Calculated properties

DFT-LDA run on full-Heusler TiFe2Ge finished: polycrystalline longitudinal elastic wave velocity vl = 7.246 km/s, transverse wave speed cT in a polycrystalline solid = 4.100 km/s, ΘD (elastic) = 603.9 K
SevenNet-l3i5+D3(BJ) (machine-learned potential) run on magnesium germanium nitride [Cm, #8] finished: K0 = 152 GPa
DFT (PBEsol) run on CoPtGeSi [Pmc21, #26], +5.4% [001]/[100] shear strain finished: density of states N(E) averaged over approximately EF ± 0.2 eV = 0.249 states/eV per atom, energy relative to the unstrained structure = 14.14 meV per atom, tangential stress = 6.091 GPa
DFT (PBEsol) run on In2HfBr2I4 [C2/m] (remark: doubtful) finished: electron band mass = 0.91 m_e
vdW-DF-C09 run on Na2La2SbCl5 [I4/mmm], at 0.5 GPa finished: volume per atom = 31.8 Å³/atom
SevenNet-l3i5 (machine-learned potential) run on KInF3 [R-3] finished: volume per atom = 19.5 Å³/atom
DFT (PBEsol) run on FePb2SeTe2 [C2/m, #12] (remark: doubtful: the average over energy may be far from the value at the Fermi level itself, and can even change the other way) finished: density of states N(E) averaged over approximately EF ± 0.4 eV = 0.697 states/eV per atom
SevenNet-0 (machine-learned potential) run on TaMoRuRh5 [Pmm2, #25] finished: K0 = 245 GPa
LDA+SOC run on lead zirconate [Amm2, #38], +0.75% [001] uniaxial strain finished: theoretical minimum direct energy gap = 2.683 eV
DFT (PBEsol) run on Hf2Ni6B [Fm-3m] finished: theoretical Eg = 0.00 eV
r2SCAN-L run on LaAg5Se4 [C2/m], on the lattice of LaAg5S4 finished: theoretical minimum direct energy gap = 0.193 eV
mBEEF run on Sc8TeS3 [I4mm] (remark: doubtful: it includes the strain energy of another functional's geometry) finished: formation enthalpy = -1.12 eV atom⁻¹
r2SCAN50 run on Cs2Rb2TeSe [P21/m, #11] (remark: doubtful: it includes the strain energy of another functional's geometry) finished: relative energy E_rel (reference: Imma ordering) = 0.509 meV per atom
DFT (r2SCAN) run on Nb10Pb7 [P-31m, #162], biaxially strained by -0.8% in the (0001) plane finished: volume per atom = 21.1 Å³/atom
PBEsol+SOC run on HoSH [P-6m2] finished: total magnetic moment per atom = 1.28 μB/atom
MACE-MPA-0 (machine-learned potential) run on IrCu6 [C2/m, #12] finished: formation enthalpy = 0.06 eV atom⁻¹
DFT (r2SCAN) run on GeSi8C3 [P3m1] finished: formation enthalpy = 0.33 eV atom⁻¹
PET-OMat-S+D3(BJ) (machine-learned potential) run on carbon diselenide [Pnma, #62] finished: formation enthalpy = 0.73 eV atom⁻¹
DFT (r2SCAN) run on Ti2VPd12 [I4/m] finished: formation enthalpy = -0.41 eV atom⁻¹
DFT (PBEsol) run on InGaAl3Sb5 [R3m, #160], biaxially strained by -1.5% in the (0001) plane (remark: doubtful: the gap is so narrow that the bands may be inverted) finished: harmonic mean of the directional hole effective masses = 0.115 m_e
OFR2 run on ScTiNi [Pnma, #62] finished: density of states N(E) averaged over approximately EF ± 0.4 eV = 0.803 states/eV per atom
HSE12s run on Sc3Ti3P2As3Sb [Cm, #8] finished: density of states N(E) averaged over approximately EF ± 0.4 eV = 0.342 states/eV per atom
DFT (PBEsol) run on BaCoO2 [Cmme], +1.5% biaxial strain in the (010) plane, other dimensions held finished: average distance from each atom to its closest neighbor = 2.173 Å, d_min(Ba–first shell) = 2.689 Å, distance from Ba to its farthest first-shell neighbor = 3.289 Å
hybrid DFT (HSE06) run on ZrNb3Co [R3m, #160] (remark: doubtful: it includes the strain energy of another functional's geometry) finished: formation enthalpy = 0.25 eV atom⁻¹